InGaZnO₄ in the amorphous phase, Ga atom (bonded to 4 O and 1 H; to 4 O without the defect; 1.80 Å from the defect) at interstitial H (charge -1; as H on metal; nearest metals Zn at 1.7 Å, Ga at 1.8 Å, Zn at 2.7 Å, Ga at 2.9 Å and Zn at 3.0 Å)
functional: HSE06 on r2SCAN geometries
remark: such values missed their lab check; a learned potential made the glass; usually not the lowest form at this charge
⁷¹Ga quadrupole coupling C_Q (eQV_zz/h): 20.9 MHz

a-InGaZnO (In:Ga:Zn = 1:3:2), Ga atom (bonded to 5 O; 2.47 Å from the defect) at an O vacancy holding two H (charge +2; as one H on metal and a hydroxyl; the missing O was bonded to 1 In, 1 Ga and 2 Zn; nearest metals Ga at 1.7 Å, Zn at 2.1 Å, Zn at 2.3 Å, In at 2.8 Å and Ga at 3.5 Å)
functional: LAK on r2SCAN geometries
remark: such values missed their lab check; a learned potential made the glass
⁷¹Ga quadrupole coupling C_Q (eQV_zz/h): -13.9 MHz

Ga₂O₃ in the amorphous phase, Ga atom (bonded to 4 O at 1.81 to 1.90 Å), defect-free, quenched sample 2
functional: HSE06 on r2SCAN geometries
remark: such values missed their lab check; a learned potential made the glass
⁷¹Ga quadrupole coupling C_Q (eQV_zz/h): 27.6 MHz